{"compound": "baddeleyite-type HfO2", "system": "P substitutional on O, net defect charge +1, phosphorus displaced on relaxation to a quasi-interstitial position by the empty threefold oxygen site", "method": "HSE06 hybrid DFT", "distance from P to O (the nearest O among the neighbors of P and of its starting site) [Å]": 1.76, "stretching force constant between P and O (the nearest O among the neighbors of P and of its starting site) [eV/Å²]": 12.3, "distance from P to Hf (the nearest Hf among the neighbors of P and of its starting site) [Å]": 2.46, "stretching force constant between P and Hf (the nearest Hf among the neighbors of P and of its starting site) [eV/Å²]": 10.3, "distance from P to Hf (the 2nd nearest Hf among the neighbors of P and of its starting site) [Å]": 2.48, "stretching force constant between P and Hf (the 2nd nearest Hf among the neighbors of P and of its starting site) [eV/Å²]": 10.1}